rev-vdW-DF2//r2SCAN+rVV10 predicts that the reaction Hf(OiPr)4 → Hf(OiPr)3* + OiPr* (Hf(OiPr)4 = tetraisopropoxohafnium) at a full inhibitor layer of acetic acid (bound by AcOH → C2H3O2* + ½ H2; 6.7 per nm²) on Cu(111) (clean surface) (A = 1.48 nm² per cell) (remark: not checked against measurements; a higher saddle may lie on the way; a surface atom is drawn up, over an unknown barrier; from a constrained structure, not a true saddle; the inhibitors move aside, over an unknown barrier) has an apparent barrier (transition state vs. separated reactants) of 1.88 eV, a reaction barrier from the adsorbed state of 2.55 eV and a ΔE_TS = E_TS(with inhibitor) − E_TS(without inhibitor), best site on each surface of 2.67 eV.

rev-vdW-DF2//r2SCAN+rVV10 gives an inhibitor layer of aniline (bound by aniline → C6H6N* + ½ H2) on Ru(10-10) (clean surface) (A = 0.92 nm² per cell) (remark: r2SCAN+rVV10 missed its lab check on layers' densities and losses; its electronic state is in doubt; this form may be reached only by further steps) a reaction energy per added molecule from 0 to 1.1 per nm² of -2.96 eV.